{"formula": "Ga dangling bond (backed by three N) with added OH near the interface of SiO2 on the polar faces of GaN", "case": "0.7 Å into the GaN from interface 1, the Ga face, (0001), of GaN against SiO2", "xc": "HISS", "remark": "one site in one model; a lower structure may be missing; the passivant also bonds to other atoms; the defect moves or rebonds away from this site; the same calculation in HSE06 missed its lab check", "+2/0 CTL relative to the GaN VBM [eV]": 2.60}
{"formula": "Ga vacancy near the pseudomorphic Al0.5Ga0.5N/GaN(0001) interface", "case": "6.0 Å into the Al0.5Ga0.5N from interface 2, the N face, (000-1), of GaN against Al0.5Ga0.5N, at a site bonded to 4 N", "xc": "DFT-HSE06", "remark": "one site in one model; this method missed its lab check", "0/-1 CTL relative to the GaN VBM [eV]": 1.18, "(0/-1) charge transition level below the CBM of GaN [eV]": 2.03, "0/-1 CTL relative to the Al0.5Ga0.5N VBM [eV]": 1.65, "(0/-1) charge transition level below the CBM of Al0.5Ga0.5N [eV]": 2.50, "-1/-2 CTL relative to the GaN VBM [eV]": 1.58, "(-1/-2) charge transition level below the CBM of GaN [eV]": 1.63}